First-principles data

Formula & Space group & Method & Elastic stiffness coefficient c$_{44}$ [GPa] & Maximum phonon frequency at Γ (simulation cell) [1/cm] & Isotropic Poisson ratio (VRH) & Longitudinal wave velocity of the polycrystalline aggregate [km/s] & Shear sound speed (polycrystalline) [km/s] & Debye temperature from elastic wave velocities [K] \\
\hline
ZrPd$_8$ & I4/mmm, no. 139 & EAM (force field) & 53.50 & 210.6 & 0.395 & 4.236 & 1.767 & 237.5 \\